First-principles data

compound; case; theory; remark; work function [eV]
SnTe₂; 2D sheet; PBE+D3; -; 4.82
SnSTe; 2D sheet, bilayer, one layer rotated by 180°, Te directly above S; r2SCAN+D3(BJ); doubtful; 5.70
BSb; 2D sheet, 2L, parallel orientation, Sb eclipsing Sb; rev-vdW-DF2; doubtful; 4.52
ScGe₂SbS₅; 2D sheet, 2L, parallel orientation, S eclipsing S; rVV10; doubtful; 6.67
VSSe; 2D sheet, bilayer, one layer rotated by 180°, Se directly above V; rSCAN; doubtful; 5.60
NbS2; sheet, two layers, turned 180°, S over S; LDA; -; 6.39
TaS2; sheet, two layers, turned 180°, S over a hollow; PBE+D3(BJ); -; 5.96
GeSc2Se2Te2; sheet, two layers, parallel, Se over Te; LDA; doubtful; 5.25